DFT results

Task: estimate the ωB97M-V//PBE0-D3(BJ) result for the gas-phase reaction BiH2(NHtBu) → BiH2 + NHtBu (remark: not checked against measurements).
Answer: bond dissociation enthalpy (BDE) at 298 K 187.1 kJ mol⁻¹, Gibbs energy change on reaction at 298 K and 1 bar 135 kJ mol⁻¹, Gibbs energy change on reaction at 500 K and 1 bar 100 kJ mol⁻¹ and Gibbs energy change on reaction at 700 K and 1 bar 65 kJ mol⁻¹

Task: estimate the ωB97M-V//PBE0-D3(BJ) result for the gas-phase reaction BCl2(OSiMe3) → BCl2 + OSiMe3 (remark: not checked against measurements).
Answer: bond dissociation enthalpy (BDE) at 298 K 636.6 kJ mol⁻¹, Gibbs energy change on reaction at 298 K and 1 bar 581 kJ mol⁻¹, Gibbs energy change on reaction at 500 K and 1 bar 540 kJ mol⁻¹ and Gibbs energy change on reaction at 700 K and 1 bar 500 kJ mol⁻¹

Task: estimate the ωB97M(2)//PBE0-D3(BJ) result for the gas-phase reaction PH2Et → PH2 + Et.
Answer: bond dissociation enthalpy (BDE) at 298 K 298.0 kJ mol⁻¹

Q: What does CCSD(T)//PBE0-D3(BJ) give for the gas-phase reaction PdCl2(PMe3)2 → PdCl2(PMe3) + PMe3 (remark: not checked against measurements)?
A: The bond dissociation enthalpy (BDE) at 298 K is 174.6 kJ mol⁻¹.

Q: What does ωB97M(2)//PBE0-D3(BJ) give for the gas-phase reaction SbCl3(NH2Me) → SbCl3 + MeNH2 (remark: not checked against measurements)?
A: The bond dissociation enthalpy (BDE) at 298 K is 51.2 kJ mol⁻¹.

Task: estimate the CCSD(T)//PBE0-D3(BJ) result for the gas-phase reaction Sn(NH2)(NMe2)3 → Sn(NMe2)3 + NH2 (remark: not checked against measurements).
Answer: bond dissociation enthalpy (BDE) at 298 K 294.4 kJ mol⁻¹

Q: What does r2SCAN-D4//PBE0-D3(BJ) give for the gas-phase reaction ScCp2(SMe) → ScCp2 + SMe (remark: not checked against measurements)?
A: The bond dissociation enthalpy (BDE) at 298 K is 343.6 kJ mol⁻¹.

Task: estimate the PBE0-D3(BJ) result for the gas-phase reaction ZrCl4(OH2) → ZrCl4 + H2O (remark: not checked against measurements).
Answer: bond dissociation enthalpy (BDE) at 298 K 58.1 kJ mol⁻¹ and ΔS_rxn at 298 K and 1 bar 120 J/(mol K)

Q: What does CCSD(T)//PBE0-D3(BJ) give for the gas-phase reaction AlMe2(OH) → AlMe2 + OH (remark: not checked against measurements)?
A: The bond dissociation enthalpy (BDE) at 298 K is 549.0 kJ mol⁻¹.

Q: What does ωB97M(2)//PBE0-D3(BJ) give for the gas-phase reaction Ir(thd)(chd) → Ir(thd) + chd (chd: 1,3-cyclohexadiene, thd: 2,2,6,6-tetramethyl-3,5-heptanedionato) (remark: not checked against measurements)?
A: The bond dissociation enthalpy (BDE) at 298 K is 437.6 kJ mol⁻¹.

Task: estimate the r2SCAN-D4//PBE0-D3(BJ) result for the gas-phase reaction Cu(allyl) → Cu + allyl (remark: not checked against measurements).
Answer: bond dissociation enthalpy (BDE) at 298 K 178.1 kJ mol⁻¹

Task: estimate the CCSD(T)//PBE0-D3(BJ) result for the gas-phase reaction GaMe2(CH2tBu) → GaMe2 + CH2tBu (remark: not checked against measurements).
Answer: bond dissociation enthalpy (BDE) at 298 K 310.5 kJ mol⁻¹

Task: estimate the CCSD(T)//PBE0-D3(BJ) result for the gas-phase reaction InMe3(py) → InMe3 + pyridine (py: pyridine).
Answer: bond dissociation enthalpy (BDE) at 298 K 74.5 kJ mol⁻¹

Q: What does ωB97M-V//PBE0-D3(BJ) in PySCF give for the gas-phase reaction CoCp(C2H4)(CO) → CoCp(CO) + C2H4 (remark: this method missed its lab check; unsure, as CCSD(T) disagrees)?
A: The bond dissociation enthalpy (BDE) at 298 K is 74.9 kJ mol⁻¹.

Task: estimate the ωB97M-V//PBE0-D3(BJ) result for the gas-phase reaction CdH → Cd + H.
Answer: bond dissociation enthalpy (BDE) at 298 K 84.9 kJ mol⁻¹, Gibbs energy change on reaction at 298 K and 1 bar 64 kJ mol⁻¹, Gibbs energy change on reaction at 500 K and 1 bar 49 kJ mol⁻¹ and Gibbs energy change on reaction at 700 K and 1 bar 34 kJ mol⁻¹

Task: estimate the ωB97M(2)//PBE0-D3(BJ) result for the gas-phase reaction In(iPr-amd) → In + iPr-amd (iPr-amd: N,N'-diisopropylacetamidinato) (remark: not checked against measurements; spin-orbit coupling is treated only roughly).
Answer: bond dissociation enthalpy (BDE) at 298 K 325.6 kJ mol⁻¹

Task: estimate the ωB97M-V//PBE0-D3(BJ) result for the gas-phase reaction PMe2(OH) → PMe2 + OH (remark: not checked against measurements).
Answer: bond dissociation enthalpy (BDE) at 298 K 408.5 kJ mol⁻¹, Gibbs energy change on reaction at 298 K and 1 bar 362 kJ mol⁻¹, Gibbs energy change on reaction at 500 K and 1 bar 330 kJ mol⁻¹ and Gibbs energy change on reaction at 700 K and 1 bar 299 kJ mol⁻¹

Task: estimate the ωB97M(2)//PBE0-D3(BJ) result for the gas-phase reaction ZrCl3(NC4H8) → ZrCl3 + NC4H8 (NC4H8: pyrrolidino) (remark: not checked against measurements).
Answer: bond dissociation enthalpy (BDE) at 298 K 377.0 kJ mol⁻¹

Task: estimate the CCSD(T)//PBE0-D3(BJ) result for the gas-phase reaction GaMe(OMe)2 → GaMe(OMe) + OMe (remark: not checked against measurements).
Answer: bond dissociation enthalpy (BDE) at 298 K 388.8 kJ mol⁻¹

Task: estimate the ωB97M(2)//PBE0-D3(BJ) result for the gas-phase reaction TiCl2(NMe2)2 → TiCl(NMe2)2 + Cl.
Answer: bond dissociation enthalpy (BDE) at 298 K 450.0 kJ mol⁻¹

Task: estimate the ωB97M-V//PBE0-D3(BJ) result for the gas-phase reaction La(iBu)Cl2 → LaCl2 + iBu (remark: not checked against measurements).
Answer: bond dissociation enthalpy (BDE) at 298 K 288.1 kJ mol⁻¹, Gibbs energy change on reaction at 298 K and 1 bar 235 kJ mol⁻¹, Gibbs energy change on reaction at 500 K and 1 bar 195 kJ mol⁻¹ and Gibbs energy change on reaction at 700 K and 1 bar 156 kJ mol⁻¹

Q: What does r2SCAN-D4//PBE0-D3(BJ) give for the gas-phase reaction ZnHPh → ZnH + Ph (remark: not checked against measurements)?
A: The bond dissociation enthalpy (BDE) at 298 K is 319.7 kJ mol⁻¹.

Q: What does r2SCAN-D4//PBE0-D3(BJ) give for the gas-phase reaction Ge(OEt)2 → Ge(OEt) + OEt (remark: not checked against measurements)?
A: The bond dissociation enthalpy (BDE) at 298 K is 368.2 kJ mol⁻¹.

Task: estimate the ωB97M-V//PBE0-D3(BJ) result for the gas-phase reaction MoO2F2 → MoO2F + F.
Answer: bond dissociation enthalpy (BDE) at 298 K 540.8 kJ mol⁻¹, Gibbs energy change on reaction at 298 K and 1 bar 495 kJ mol⁻¹, Gibbs energy change on reaction at 500 K and 1 bar 465 kJ mol⁻¹ and Gibbs energy change on reaction at 700 K and 1 bar 434 kJ mol⁻¹